Computed values

## bare Cu(111), Cl atom (bonded to Al, and to Cu of the surface; Cl-Al 2.20 Å, Cl-surface Cu 2.60 Å) of intact adsorbed Al2Cl6, coverage 1.14 per nm²
r2SCAN on r2SCAN+rVV10 geometries results
remark: partly dissociated, with a bond stretched by over 18%; at best metastable, as a reacted form is lower
ground-state q_Bader(Cl): -0.74 e
Bader atomic charge q(Cl) in the core-hole final state, hole charge counted: -0.08 e
number of electrons gained by the adsorbate on core-hole formation from Bader analysis, which overestimates the charge transfer: 0.59

## IGZO (InGaZnO4) (space group P2/m), Ga-site Mn, Ga and Zn ordered in rows, charge -1, spin 5/2, about Cs symmetry, nucleus: Ga with 5 O at 1.84 to 2.22 Å, 3.33 Å from the atom with the most spin, mean of 2 alike
HSE06 hybrid DFT results
remark: the isotropic part lacks core polarization
isotropic hyperfine parameter a(⁶⁹Ga): 8.83 MHz
dipolar hyperfine coupling T(⁶⁹Ga) (A∥ = A_iso + 2T): 0.51 MHz

## Ru(0001), with a quarter layer of O in hcp hollows (2×2), band of the bend of CH bonded to two C and Pt (the 2nd highest in wavenumber of 5 such; one mode per cell) at the reacting site after the step Pt(MeCp)Me3 → C9H15Pt* + H* (Pt(MeCp)Me3 dissociates at a C-H bond of the ring's methyl), in-plane cell area of 1.0 nm²
rev-vdW-DF2 results
remark: not checked against measurements; the product may have lower forms
surface-normal component of the infrared intensity per cell: 0.0 km/mol

## hydroxylated m-HfO2(-111) slab with 2.3 singly coordinated and 2.3 bridge-bonded OH groups per nm² of surface, C atom (bonded to O and Co; C-O 1.14 Å, C-Co 1.78 Å) of intact adsorbed Co(CO)3(NO), surface coverage 0.76 nm⁻²
HSE06 ΔSCF on r2SCAN+rVV10 geometries results
remark: not checked against measurements; a bond of the surface opens; less sure, as electrons probably drifted into a level that the hole pulls down
XPS chemical shift of C 1s vs. C bonded to O and Co in the free Co(CO)3(NO) molecule: -1.74 eV

## B_Si at a Si dangling-bond site backed by three Si atoms near the Si(001)/Al2O3 interface, 0.9 Å deep in Si, interface 1, top Al2O3/Si(001) interface
r2SCAN meta-GGA results
remark: one site in one model; shallow levels aren't counted
stable charge state q for EF = EV (Si): 0.00 e
stable charge q with the Fermi energy at the bottom of the Si conduction band: -1 e

## single interstitial Zn atom in a-Ni55W45, relaxed from the largest voids, site-averaged
PBEsol on r2SCAN geometries results
remark: the same calculation in r2SCAN missed its lab check; a learned potential made the glass; other atoms move most in some hops; single hops understate the barrier to diffusion
smallest single-jump activation barrier: 2.08 eV

## fluorinated α-Al2O3(0001), with 15.3 bridging F per nm², then modified (O replaced by 2 F: 0.7 per nm²), recoil ejection of AlF from the surface, outward-normal kick to the whole AlF group incl. shared ligands, 2 Al-O, 3 Al-F and 1 F-Al bonds to the surface, Al 3.50 Å below the highest atom, 1.37 nm² cell, 0 K, one trajectory, 13.75 eV recoil
r2SCAN molecular dynamics results
remark: may be off, as the trajectory didn't conserve energy well
polar angle of the Al2F6 flight direction upon escape from the surface: 38 degrees
surface-parallel component of the Al2F6 translational energy at escape: 0.24 eV
KE_rot + KE_vib of Al2F6 as it clears the surface: 2.66 eV
Ek(slab) when the Al2F6 gets clear of the surface: 1.67 eV
largest slab-atom displacement at the moment the ejected Al2F6 comes clear: 0.53 Å

## bare C54-TiSi2(001), intact adsorbed ZrCp(NMe2)3, coverage 0.64 per nm²
r2SCAN on r2SCAN+rVV10 geometries results
remark: the thin slab distorts; the surface is metastable, as it has a lower form; at best metastable, as a reacted form is lower
WF after adsorption: 2.97 eV

## Si vacancy with added 4 H near the interface of amorphous SiO2 on amorphous InGaZnO4, a-SiO2 side of interface 1, d = 1.8 Å
r2SCAN meta-GGA results
remark: one site in one model; shallow levels aren't counted
stable charge state at the a-InGaZnO4 VBM: 1 e
charge state of lowest formation energy at the conduction band minimum of amorphous InGaZnO4: 0.00 e

## hexagonal germanium oxide, Ge-site Mg, spin magnetic moments of 0 and 1 μB in charge states 0 and -1, respectively, metastable in charge state 0
DD-r2SCAN results
remark: it has rearranged away from the named sites; a lower electronic state was found; one vibration describes it poorly; such values missed their lab check
Huang–Rhys factor S for relaxation in charge state 0 from the geometry of charge state -1: 65
ħΩ (charge 0, 0/-1 configuration coordinate): 45 meV
ħΩ (charge -1, 0/-1 configuration coordinate): 17 meV

## a shorted capacitor of polar (Pca21) Hf0.5Zr0.5O2 (111) between Ru(0001) electrodes, 6 cation planes thick, ordered alloy, hcp Ru strained to fit the film, abrupt single-domain model, polarization counted from cubic fluorite, with Hf in place of all the outermost cations at its top interface
TASK on r2SCAN+rVV10 geometries results
remark: not checked against measurements; such voltages were far off in lab checks, mostly with the wrong sign
built-in bias Vbi (TE minus BE electron barrier, D = 0): -0.08 V

## amorphous In-Ga-Zn oxide (In:Ga:Zn = 4:1:1), O atom (bonded to 3 In and 1 Zn; 3.24 Å from the defect) at interstitial H (charge -1; as a hydroxyl; nearest metals Zn at 2.4 Å, In at 2.7 Å, In at 3.1 Å, Ga at 3.1 Å and Ga at 3.2 Å)
r2SCAN meta-GGA results
remark: not checked against measurements; a learned potential made the glass; it may ionize in a larger cell; metals trap two of the electrons, and in HSE06 such forms are almost never as stable as charge +1; includes a lasting rearrangement of the glass; without the cell's charged background, about 0.2 eV higher per unit of positive charge; with the core hole its sign may differ
initial-state O 1s binding energy relative to the average for oxygen in the defect-free film: 0.09 eV
ΔEB(O 1s, initial state) with respect to the same site in the defect-free cell: 0.20 eV

## TaC (space group Fm-3m), Cd on Ta's site
r2SCAN meta-GGA results
Bader charge on Cd: 0.99 e
magnetic moment on the Cd atom: 0 Bohr magnetons
trace of the relaxation volume tensor: 4.6 Å3
minimum Cd-C distance: 2.33 Å

## bare Ir(100) following sulfur adsorption, 3.4 × 10¹⁴ cm⁻² S added, removal of one surface atom as Ir(g), surface area of 1.18 nm² per cell
RPBE//r2SCAN+rVV10 results
remark: not checked against measurements; an upper bound
ΔE_removal at the most favorable site found, with any ligands drawn from the surface: 6.99 eV

## a single Ge adatom on Zn(0001)
RPBE results
remark: not checked against measurements
adsorption energy relative to the free atom (negative = bound): -2.392 eV

## a single Na adatom on bare α-quartz SiO2(0001), closed by siloxane bridges
r2SCAN+rVV10 results
remark: this method missed its lab check on metal adatoms
adsorption energy relative to the free atom (negative = bound): -0.182 eV

## the first transition state in the aqueous cleavage of the Si-O bond of Si(C(CH3)3)(CH3)2-OSiH3 (a cluster model of a silylated oxide or low-k film) by OH⁻, 3 further explicit waters, etchant at 1 mol/L, associative path; at this point: Si-O forms
B3LYP-D4/C-PCM results
Si–O(leaving group) distance: 1.756 Å
magnitude of the imaginary vibrational frequency: 129 cm^-1
Si···O distance for the bond being formed: 2.351 Å
attack angle relative to the bond to the leaving group: 169 degrees

## ordered Hf0.5Zr0.5O2 (space group Pc), pair made of Hf-site W and interstitial H, polar orthorhombic phase, Hf and Zr in alternate (001) planes, charge +1, spin 1, about C1 symmetry, nucleus: O with 1 W at 2.07 Å, 2 Zr at 2.14 to 2.26 Å and 1 Hf at 2.24 Å, 2.07 Å from the atom with the most spin
PBEsol on HSE06 geometries results
a_iso(¹⁷O): 0.91 MHz
¹⁷O dipolar hyperfine coupling T (A∥ = a_iso + 2T): 2.70 MHz
¹⁷O nuclear quadrupole coupling e²Qq/h: -2.43 MHz
Voronoi spin population of the atom: 0.073 electrons

## Sn monomer on bare AlN(10-10)
r2SCAN+rVV10 results
shortest interatomic distance to N at the equilibrium adsorption site (lowest in energy): 2.37 Å
vertical distance above the outermost atom of the clean surface, at the minimum-energy site: 1.84 Å
Bader partial charge at the energetically preferred site: 0.22 e
unsigned Hirshfeld spin moment of the adatom in its ground-state adsorption site: 0.00 Bohr magnetons

## amorphous InZnO_x (In/Zn = 1/1), In atom (bonded to 5 O; 2.67 Å from the defect) at an O vacancy (charge +2; the missing O was bonded to 2 In and 2 Zn; nearest metals In at 2.4 Å, In at 2.7 Å, Zn at 2.7 Å, Zn at 2.7 Å and Zn at 2.7 Å)
r2SCAN meta-GGA results
remark: such values missed their lab check, which had only other elements; a learned potential made the glass
quadrupole coupling constant C_Q of ¹¹⁵In: -214 MHz
ηQ: 0.41

## Ti-for-Hf substitution in a monoclinic HfO2(010) stack with TiN(001) electrodes on both sides and 7.5 extra O per nm², 10.7 angstrom from the electrode's outer atomic plane at interface no. 2, inside monoclinic HfO2, bonding partners 7 O, 9.4×10¹³ per square centimetre
LAK results
remark: one site in one model; not checked against measurements
E_f(EF = EF,electrode) relative to hcp Ti and hcp Hf: 1.61 eV

## amorphous Ta2O5 with 4.7 OH per nm², O atom (in C6H15O3Ti; bonded to H and Ti; accepting an H bond from O, donating an H bond to O) of the adsorbed product of the step O-Ti(OiPr)3* + H2O → O-Ti(OH)(OiPr)2* + iPrOH (earlier: Ti(OiPr)4 binds at O-H and loses OiPr as iPrOH), coverage 0.79 per nm²
HSE06 ΔSCF on r2SCAN+rVV10 geometries results
remark: not checked against measurements; one small patch, and a learned potential made the glass; the surface is metastable, as it has a lower form; the product may have lower forms
O 1s binding energy shift relative to O bonded to 2 H in gas-phase H2O: -4.51 eV

## solid Cu(C11H19O2)(C8H18Si2) (C11H19O2 has SMILES CC(C)CC(=O)C=C([O-])C(C)(C)C, C8H18Si2 has SMILES C[Si](C)(C)C#C[Si](C)(C)C), molecular crystal in the P21/c structure, primitive cell of 4 formula units
r2SCAN+rVV10//rev-vdW-DF2 results
remark: the same calculation in rev-vdW-DF2 missed its lab check on differences between like compounds; melting and decomposition are ignored; a very soft mode may overstate the entropy and pressure
log10 vapour pressure (Pa) at 75 °C: -0.9
log10 vapour pressure (Pa) at 125 °C: 1.8

## transition state of the gas-phase ligand metathesis of TaF5 with BBr3 yielding TaBrF4 and BBr2F, singlet pathway
ωB97X-D3(BJ) results
magnitude of the imaginary vibrational frequency: 215 cm^-1
sum of Hirshfeld charges on the atoms of the first reactant: -0.12 e

## isolated Ru adatom at the A step of stepped Re(0001) (square microfacet)
transition-state theory on r2SCAN+rVV10 results
remark: this method missed its lab check on barriers
hop frequency per pathway on the terrace at 25 °C: 360 s⁻¹
hop frequency per pathway on the terrace at 100 °C: 38000 s⁻¹
hop frequency per pathway on the terrace at 250 °C: 7.8e+06 s⁻¹
hop frequency per pathway on the terrace at 400 °C: 1.5e+08 s⁻¹

## amorphous indium gallium zinc oxide with an atomic ratio of In:Ga:Zn = 10:1:1, O atom (bonded to 4 In; 3.66 Å from the defect) at an O vacancy (charge +2; the missing O was bonded to 4 In; nearest metals In at 2.3 Å, In at 2.5 Å, In at 2.5 Å, In at 3.1 Å and In at 3.6 Å)
LAK on r2SCAN geometries results
remark: such values missed their lab check; a learned potential made the glass
NQCC C_Q for ¹⁷O: -1.25 MHz

## bare β-Ga2O3(010), etch step *GaF + HF(g) → *GaF-F + H (on 1 O), where F is shared with Ga (HF splitting its H-F bond; once the site has reacted with 1 HF), 1.37 nm² cell
r2SCAN+rVV10 results
remark: the molecule first splits at other atoms; the saddle covers only a later part of the step; the surface is metastable, as it has a lower form
zero-point correction to the activation barrier (from the start of the path): -0.04 eV
ZPE(TS) − ZPE(separated reactants): 0.06 eV

## hexagonal gallium(III) nitride, pair made of Ga-site Al and Ga-site Cd, charge 0, spin 1/2, about Cs symmetry, nucleus: Ga with 4 N at 1.93 to 1.95 Å, 1.94 Å from the atom with the most spin, mean of 2 alike
HSE06 hybrid DFT results
remark: the isotropic part lacks core polarization
isotropic hyperfine parameter a(⁶⁹Ga): -93.7 MHz
dipolar hyperfine coupling T(⁶⁹Ga) (A∥ = A_iso + 2T): 1.41 MHz

## In2O3:Sb (Ia-3, [Sb] = 9.5×10²⁰ cm⁻³, 3.12% of In sites), neutral dopant in a periodic supercell, site coordinated by 6 O, undoped r2SCAN lattice parameters, site symmetry -3, without SOC
TASK on r2SCAN geometries results
remark: not checked against measurements; another form is close in energy, and other methods may prefer it; the Fermi level is uncertain
Fermi level position above the CBM: 1.586 eV

## monoclinic zirconium oxide (space group P21/c), Zr-site Pd, charge -1, spin 1/2, about C1 symmetry, nucleus: O with 2 Zr at 2.00 to 2.08 Å and 1 Pd at 2.24 Å, 2.24 Å from the atom with the most spin
PBEsol on HSE06 geometries results
a_iso(¹⁷O): -81.2 MHz
¹⁷O dipolar hyperfine coupling T (A∥ = a_iso + 2T): -20.4 MHz
¹⁷O nuclear quadrupole coupling e²Qq/h: -3.26 MHz
Voronoi spin population of the atom: 0.138 electrons

## gaseous Hf(vinyl)(NMe2)3, name: tris(dimethylamido)(vinyl)hafnium
r2SCAN-D4//ωB97X-D3(BJ) results
remark: not checked against measurements; the ion is at best metastable
electron affinity (adiabatic): -0.15 eV
VDE of the anion: 0.42 eV

## amorphous InGaO_x (In/Ga = 3/1), Ga atom (bonded to 4 O; 3.73 Å from the defect) at interstitial H (charge -1; as a hydroxyl; nearest metals In at 2.5 Å, Ga at 2.7 Å, In at 2.8 Å, In at 2.8 Å and In at 3.1 Å)
LAK on r2SCAN geometries results
remark: such values missed their lab check; a learned potential made the glass; metals trap two of the electrons, and in HSE06 such forms are almost never as stable as charge +1
C_Q (e²qQ/h) of ⁷¹Ga: -12.2 MHz